Computed values

BaCa2Zn [P4/mmm]
functional: DFT (PBEsol)
direction-averaged ρλ: 20.14 10⁻¹⁶ Ω m²
resistivity–mean free path product in the basal plane: 18.38 10⁻¹⁶ Ω m²
c-axis resistivity scaling figure of merit (ρ0λ): 24.91 10⁻¹⁶ Ω m²
νH: 0.227
vL (polycrystal): 3.276 km s⁻¹
vt (polycrystal): 1.947 km s⁻¹